monoclinic zirconium oxide, N_O-La_Zr associate, charge +1, spin 1/2, on the O site with 3 Zr at a mean 2.09 Å, about C1 symmetry, nucleus: Zr with 6 O at 2.06 to 2.29 Å and 1 N at 2.31 Å, 2.31 Å from the atom with the most spin | DD-PBE0 on HSE06 geometries | ⁹¹Zr quadrupole coupling constant C_Q: 35.5 MHz | net unpaired spin inside the atomic Voronoi polyhedron: -0.007 electrons
HfZrO4 [Pc], F on O's site next to Y on Hf's site, polar orthorhombic phase, Hf and Zr in alternate (001) planes, charge +1, spin 1/2, on the O site with 2 Hf and 1 Zr at a mean 2.11 Å, about C1 symmetry, nucleus: Zr with 7 O at 2.09 to 2.26 Å, 2.12 Å from the atom with the most spin | DD-PBE0 on HSE06 geometries (remark: a lower, rearranged state exists; the sign means little, as η is near 1) | ⁹¹Zr quadrupole coupling constant C_Q: -15.2 MHz
wurtzite aluminium nitride, Zr_Al-Si_Al associate, charge 0, spin 1, about C1 symmetry, nucleus: Zr with 5 N at 2.12 to 2.67 Å, part of the defect and with the most spin | DD-PBE0 on HSE06 geometries (remark: not checked against measurements) | ⁹¹Zr quadrupole coupling constant C_Q: 15.7 MHz